Within r2SCAN ΔSCF on r2SCAN+rVV10 geometries, a surface Mo atom (bonded to 2 O and 10 Mo, and to C of the adsorbate; 1.0 Å below the adsorbate-free surface's top heavy atom) beside reacted HfCp2Me2 (split into C11H13Hf (on O) and CH3 (on Mo)) on Mo(110) with one threefold-site O atom per two top-layer Mo atoms (2×1 periodicity) (adsorbed at a surface density of 0.89 × 10¹⁴ per cm²) (remark: its lab check passed, but had no case like this; other products may be lower) is found to have an E_B(Mo 3d5/2) (E_F = 0, calibrated to one experimental line) of 228.36 eV, a binding energy offset of the molybdenum 3d5/2 photoemission peak from the substrate's own peak of 0.46 eV, an initial-state part of BE(Mo 3d5/2) − BE(substrate Mo 3d5/2) of 0.59 eV and a ΔBE_final(Mo 3d5/2) vs. substrate peak of -0.13 eV.